Computed values

tetragonal Zn3CoSe4(100) surface [P-4m2]
functional: DFT (r2SCAN)
E_surf: 0.49 J m-2

monoclinic Ra2AuI3(100) surface [P21/m]
functional: r2SCAN+rVV10
E_surf: 0.29 J m-2

trigonal Th2Pa2O9(0001) surface [P-3m1]
functional: DFT (r2SCAN)
E_surf: 0.86 J m-2

tetragonal Sr10Ca2Al14O32Te(110) surface [I-4]
functional: DFT (r2SCAN)
remark: may be polar
E_surf: 1.20 J m-2

cubic perovskite RbPaO3(100) surface
functional: DFT (r2SCAN)
E_surf: 0.88 J m-2

monoclinic Rb2PdGeO4(001) surface [P21]
functional: DFT (r2SCAN)
E_surf: 0.33 J m-2

rhombohedral RbErS2(0001) surface [R-3m]
functional: DFT (r2SCAN)
E_surf: 0.55 J m-2

orthorhombic SrV2O5(011) surface [Pmmn]
functional: DFT (r2SCAN)
E_surf: 0.83 J m-2

orthorhombic Al4Sb2Te3(100) surface [Imm2]
functional: r2SCAN+rVV10
E_surf: 0.59 J m-2

KLiAgSbS4 [P31], (10-11) surface
functional: r2SCAN+rVV10
E_surf: 0.40 J m-2

B2 RuAl [Pm-3m], (310) surface
functional: DFT (r2SCAN)
E_surf: 2.71 J m-2

trigonal Mo2AuN(0001) surface [P-3m1]
functional: DFT (r2SCAN)
E_surf: 0.92 J m-2

monoclinic BaHgTe2(001) surface [P21/c]
functional: r2SCAN+rVV10
E_surf: 0.35 J m-2

trigonal K7AgV8Te8O48(0001) surface [P-3]
functional: DFT (r2SCAN)
remark: may be polar
E_surf: 0.74 J m-2

tetragonal Ba2MgGe2O7(001) surface [P-421m]
functional: r2SCAN+rVV10
E_surf: 1.04 J m-2

orthorhombic Zr3GaN(011) surface [Cmcm]
functional: DFT (r2SCAN)
E_surf: 1.93 J m-2

hexagonal HgMoSe2(0001) surface [P-6m2]
functional: r2SCAN+rVV10
E_surf: 0.24 J m-2

monoclinic Ra2P2S6(110) surface [P21/c]
functional: DFT (r2SCAN)
E_surf: 0.21 J m-2

rhombohedral ThHfN2(10-11) surface [R-3m]
functional: DFT (r2SCAN)
E_surf: 1.94 J m-2

orthorhombic Cs2Cd3S4(143) surface [Ibam]
functional: DFT (r2SCAN)
E_surf: 0.30 J m-2

ZnBeSi2N4 [Pc], (010) surface
functional: DFT (r2SCAN)
E_surf: 2.26 J m-2

tetragonal KIr2B2(001) surface [I4/mmm]
functional: DFT (r2SCAN)
E_surf: 0.45 J m-2

rhombohedral Pt2Sb3(11-23) surface [R-3]
functional: DFT (r2SCAN)
remark: perhaps lowered by a distortion
E_surf: 0.72 J m-2

orthorhombic KCuHfS3(130) surface [Cmcm]
functional: DFT (r2SCAN)
E_surf: 0.43 J m-2

Pd5Tl3 [P-3m1], (10-11) surface
functional: DFT (r2SCAN)
E_surf: 0.82 J m-2

hexagonal Rb2ZnSiH6(10-10) surface [P63mc]
functional: DFT (r2SCAN)
remark: perhaps lowered by a distortion
E_surf: 0.12 J m-2

hexagonal KPt2Sn(0001) surface [P63/mmc]
functional: DFT (r2SCAN)
E_surf: 0.39 J m-2

tetragonal Tb5Ag2Sb(100) surface [I4/mcm]
functional: r2SCAN+rVV10
E_surf: 1.23 J m-2

monoclinic thorium titanate (ThTi2O6) [C2/m], (20-1) surface plane
functional: DFT (r2SCAN)
E_surf: 0.85 J m-2

ZnGaAl2SiN5 [P21], (100) surface
functional: DFT (r2SCAN)
E_surf: 2.17 J m-2

Ta5AlC6 [C2/m], (131) surface
functional: DFT (r2SCAN)
E_surf: 1.71 J m-2

monoclinic Zr3PbSnC2(001) surface [P2/m]
functional: DFT (r2SCAN)
E_surf: 0.37 J m-2